At the PBEsol level, ordered Mg$_{2}$NCl$_{0.5}$I$_{0.5}$ (R$\bar{3}$m, rhombohedral) shows an elastic Debye temperature of 473.1 K.

According to PBEsol, Ba$_{2}$TcH$_{7}$ (Cm, monoclinic) has an elastic Debye temperature of 237.8 K.

At the PBEsol level, Pb$_{3}$C$_{2}$Ge (Imm2, orthorhombic) shows an elastic Debye temperature of 220.3 K.

According to r2SCAN, Al$_{4}$PtNi (Cmmm, orthorhombic) has an elastic Debye temperature of 321.6 K.